{"formula": "interstitial oxygen near the interface between amorphous HfO2 and the underlying amorphous InGa3Zn2O8", "case": "0.7 Å into the amorphous HfO2 from interface 1, bonded to 1 O at charge +2, bonded to 2 Hf + 2 Zn at charge -2", "xc": "HISS", "remark": "one site in one model; shallow levels aren't counted; includes a wider rearrangement of the stack", "stable charge with the Fermi level at the VBM of amorphous InGa3Zn2O8 [e]": 2, "stable charge with the Fermi level at the CBM of amorphous InGa3Zn2O8 [e]": -2}